First-principles data

orthorhombic As3GeInZn in #20
functional: r2SCAN
B0: 65 GPa

tetragonal aluminium niobate in #109
functional: r2SCAN
B0: 229 GPa

orthorhombic Hg2O3Zn in #36
functional: r2SCAN
B0: 109 GPa

triclinic Be15NiO16 in #1
functional: r2SCAN
B0: 218 GPa

rhombohedral C3Mo2Ta2 in #166
functional: r2SCAN
B0: 298 GPa

orthorhombic SiTaTi in #69
functional: r2SCAN
B0: 189 GPa

cubic AlFe2Hf in #225
functional: r2SCAN
B0: 122 GPa

orthorhombic GeMg2N4Si in #31
functional: r²SCAN+rVV10
B0: 176 GPa

orthorhombic B4TaW2 in #71
functional: r²SCAN+rVV10
B0: 350 GPa

trigonal Pd2Rh in #164
functional: PBEsol
B0: 233 GPa

monoclinic Cu2HgSe3 in #9
functional: r²SCAN+rVV10
B0: 70 GPa

BaAg5 in P6/mmm
functional: r2SCAN
B0: 63 GPa